First-principles data

m-hafnium(IV) oxide, Sn–W complex (Sn_Hf–W_Hf), charge -1, spin 1/2, about C1 symmetry, nucleus: O with 2 Hf at 2.01 to 2.09 Å and 1 Sn at 2.09 Å, 3.85 Å from the atom with the most spin / r2SCAN on HSE06 geometries (remark: this charge is never the stable one; may be spin-contaminated) / ¹⁷O CQ: -2.48 MHz / Voronoi spin population of the atom: -0.052 electrons
bare Ta(110), ordered monolayer of the carboxylic acid C19H38O2 (R-COOH → RCOO* + ½ H2, R = octadecyl), 5.21 molecules per nm², 2 per cell / optB88-vdW on rev-vdW-DF2 geometries (remark: this kind of calculation missed its lab check; such changes were mostly too negative; noisy by about 0.05 eV; a carboxylate has bent over, and binds through its carbon too) / work function difference (coated minus uncoated): -1.29 eV